Calculated properties

When O-site Cl in amorphous In-Ga mixed oxide ([In]:[Ga] = 1:2) (O site, d(O–Ga) = 1.88, 1.94, 2.03, 2.07 Å in the pristine structure) is calculated with DD-PBE0 (remark: a learned potential made the glass; not checked against measurements; one site in one model; includes a lasting rearrangement of the glass), the reaction energy of filling the O vacancy (negative if favourable) (from ½Cl2, charge 0 when empty and +1 when filled, Fermi level at the conduction band minimum) is -0.25 eV and the reaction energy of filling the O vacancy (negative if favourable) (from ½Cl2, charge +2 when empty and +1 when filled, Fermi level at the conduction band minimum) is -1.38 eV.
We ran HSE06 on r2SCAN+rVV10 geometries on ZrO2:(Sc,V) in the polar Pca2₁ phase, on 9.38% and 9.38% of cation sites respectively (0 GPa, one Zr26Sc3V3O64 quasirandom supercell, spatially uniform +P to −P switching, cross-plane oxygen motion through Pbcm) and found that its computed band gap (at the transition state) is 3.2 eV.
When an O atom (bonded to 2 In and 1 Ga; 3.16 Å from the defect) at an O vacancy (charge +2; the missing O was bonded to 1 In, 1 Ga and 1 Zn; nearest metals Ga at 1.9 Å, Zn at 2.0 Å, In at 2.6 Å, Ga at 3.3 Å and Ga at 3.3 Å) in amorphous In-Ga-Zn oxide (In:Ga:Zn = 2:1:2) is calculated with LAK on r2SCAN geometries (remark: such values missed their lab check; a learned potential made the glass; includes a lasting rearrangement of the glass), the quadrupole coupling C_Q of ¹⁷O is 4.71 MHz.
We ran rev-vdW-DF2 on NH3 on Me-amd-precovered Ru(0001) (3.1 Me-amd/nm²) (1.59 nm² cell, Me-amd: N,N'-dimethylacetamidinate) (remark: this method missed its lab check on clean surfaces) and found that its adsorption energy (negative if bound) is -0.54 eV.
When dissociation of adsorbed Si3H8 into SiH3SiH2SiH2* and H* on the Ru/Si-terminated (110) surface of CsCl-type RuSi at a Cl precoverage of 7.2 nm⁻² (0.97 nm² surface supercell) is calculated with RPBE//rev-vdW-DF2 (remark: the surface itself rearranges; the layer rearranges into a higher form than its reference, and a lower one may exist; it may split as it lands; the barrier may be too high, as the path starts above the reactants' lowest state; the saddle has no imaginary mode on a rigid slab; the saddle is mainly another motion than the bond's breaking; the top lies below the separated reactants or products), the activation barrier from the adsorbed reactant is 1.30 eV.
When the recoil ejection of AlF from the surface of initially clean Al(110) with 6.7 F atoms added per nm² (AlF recoiling as a unit along the outward normal, bound to the surface by 4 Al–F bonds, its Al initially 1.64 Å below the uppermost atom, 0.90 nm² supercell at 0 K) is calculated with r²SCAN (remark: this method missed its lab check on differences between elements' cohesive energies), the frozen-atom removal energy (to take neutral AlF far away with every atom frozen) is 6.71 eV.
We ran r2SCAN+rVV10 on the reaction Al* + 3 F* + 3 Hhfac(g) → Al vacancy + Al(hfac)3(g) + 3 HF(g) at a top Al atom (originally bonded to 6 F) on sixfold-coordinated site on the α-AlF3 (01-12) surface (surface unit cell of 1.92 nm²) (remark: this method missed its lab check on which materials etch) and found that its overall reaction energy per atom removed is 4.21 eV.
We ran harmonic transition-state theory on r2SCAN+rVV10//rev-vdW-DF2 on the surface reaction CH3N* → CH3* + N* over θ-CuAl2(101) (Al/Cu termination) (remark: the same calculation in rev-vdW-DF2 missed its lab check on barriers) and found that its log10 of the forward rate constant in s⁻¹ (200 °C) is -7.5, its log10 of the forward rate constant in s⁻¹ (300 °C) is -3.8 and its log10 of the forward rate constant in s⁻¹ (400 °C) is -1.2.